{"formula": "rhombohedral PbGa₂ZrO₆", "sg": "#155", "xc": "DFT-PBEsol", "conduction-band effective mass [mₑ]": 0.73}
{"formula": "monoclinic GeSi₂N₄", "sg": "#6", "case": "biaxial ε∥ = +2.4%, (100) plane", "xc": "DFT-PBE", "conduction-band effective mass [mₑ]": 0.39}
{"formula": "rhombohedral PbAl₂TiO₆", "sg": "#155", "xc": "DFT-r2SCAN", "remark": "doubtful", "conduction-band effective mass [mₑ]": 1.92}
{"formula": "TiO2-II", "sg": "Pbcn", "case": "+2% uniaxial strain along [010], other dimensions held", "xc": "GFN1-xTB (tight binding)", "remark": "doubtful", "conduction-band effective mass [mₑ]": 4.93, "experimental value": "unstrained TiO2 (anatase, I41/amd): electron mass 1 m_e (single crystal)"}
{"formula": "monoclinic In₂GaAl₂P₅", "sg": "#8", "case": "biaxial ε∥ = +1.5%, (100) plane", "xc": "optB88-vdW", "remark": "doubtful", "conduction-band effective mass [mₑ]": 0.44}
{"formula": "triclinic KMoS₂", "sg": "#2", "case": "uniaxially strained by +2% along [100], zero transverse strain", "xc": "DFT-PBEsol", "conduction-band effective mass [mₑ]": 0.58}
{"formula": "cubic ordered GaAs₀.₇₅P₀.₂₅", "sg": "#215", "xc": "DFT-PBE", "conduction-band effective mass [mₑ]": 0.03, "experimental value": "GaAs0.75P0.25 (alloy, F-43m): electron mass 0.15 m_e (5.7e+18 carriers per cm³, 300 K, n-type, reflectivity and Faraday rotation)"}
{"formula": "MgCdW2O8", "sg": "P2", "xc": "TPSS", "conduction-band effective mass [mₑ]": 2.39}
{"formula": "rhombohedral HfSn₃S₈", "sg": "#166", "xc": "DFT-PBE", "conduction-band effective mass [mₑ]": 0.45}
{"formula": "monoclinic Tl₂LaLuS₄", "sg": "#12", "case": "same cell size and shape as Cs₂LaLuS₄", "xc": "DFT-PBE", "conduction-band effective mass [mₑ]": 0.78}
{"formula": "α-BeI₂", "sg": "#72", "xc": "PBE+D3", "conduction-band effective mass [mₑ]": 0.94}
{"formula": "Si3GeO8", "sg": "Pmmm", "xc": "DFT (LDA)", "conduction-band effective mass [mₑ]": 0.51}
{"formula": "trigonal Al₃P₂As", "sg": "#156", "case": "shear strain of +1.12% between the [11-20] and [1-100] directions", "xc": "DFT (LDA)", "remark": "doubtful", "conduction-band effective mass [mₑ]": 0.32}
{"formula": "HfZrS4", "case": "sheet, +2.4% uniaxial strain along a shortest lattice vector, other dimensions held", "xc": "DFT-PBEsol", "conduction-band effective mass [mₑ]": 0.41}
{"formula": "chalcopyrite CuGaS2", "sg": "I-42d", "xc": "DFT-PBE", "conduction-band effective mass [mₑ]": 0.11, "experimental value": "electron mass 0.13 m_e (phase-shift-difference)"}
{"formula": "Pb4SSe2Te", "sg": "Pmm2", "case": "-3% biaxial strain in the (001) plane", "xc": "rev-vdW-DF2", "remark": "doubtful: the gap is so narrow that the bands may be inverted", "conduction-band effective mass [mₑ]": 0.41}